## Ag2CdGeS4 (I-4), (001) in-plane biaxial strain of +2.25%
HSE results
strain perpendicular to the (001) plane: -3.217 %

## MgNdPtGe2 (I-4m2)
HSE results
theoretical band-gap energy: 0.0 eV

## TiPt (Cmcm)
HSE results
remark: doubtful: it includes the strain energy of another functional's geometry
E_f: -1.1 eV atom⁻¹

## TaHfSi2P2 (P4mm)
PET-OMAD-S (machine-learned potential) results
arithmetic mean of the Voigt and Reuss shear moduli: 101.3 GPa
E_Hill: 249.5 GPa
stiffness matrix element C11: 266.6 GPa
stiffness matrix element C12: 99.51 GPa
stiffness matrix element C13: 84.62 GPa
stiffness matrix element C33: 326.8 GPa

## BaIr2Sn2 (I4/mmm)
SevenNet-l3i5 (machine-learned potential) results
V/N: 25 A^3/atom

## TiNbIn (I4mm)
r²SCAN+SOC results
E_f: -0.1 eV atom⁻¹

## LiMn2GaO4 (I-42m)
HISS results
remark: not the ground state
theoretical band-gap energy: 2.7 eV

## In3AlAs2Bi2 (Fmm2)
r²SCAN results
theoretical band-gap energy: 0.0 eV

## SnGe7C2 (I-4m2), under biaxial strain of +2% in the (100) plane, other dimensions fixed
GGA-PBEsol results
energy relative to the unstrained structure: 9.301 meV per atom
mean in-plane stress σ_∥ (positive = tensile): 3.660 GPa

## Mg3Cu4Al (P4/mmm)
HSE results
remark: doubtful: it includes the strain energy of another functional's geometry
E_f: -0.1 eV atom⁻¹

## Sc3SnO (Pm-3m)
PET-OMAD-S (machine-learned potential) results
V/N: 17 A^3/atom

## Sc2AsS (P63/mmc)
GGA-PBEsol results
density of electronic states g(E) within roughly 0.2 eV on either side of the Fermi level: 0.436 states/eV per atom
arithmetic mean of the Voigt and Reuss shear moduli: 63.77 GPa
E_Hill: 157.2 GPa
stiffness matrix element C11: 164.5 GPa
stiffness matrix element C12: 54.38 GPa
stiffness matrix element C13: 64.93 GPa